Simulation summary

Na2H2OS (space group Pm) by GGA-PBE -> average Na-site bond length (first coordination sphere) 2.341 Å
monoclinic Na4Sb3Br3 (space group No. 8) by GGA-PBEsol -> average Na-site bond length (first coordination sphere) 2.843 Å
monoclinic Na2HfWO6 (space group No. 5) by GGA-PBE -> average Na-site bond length (first coordination sphere) 2.395 Å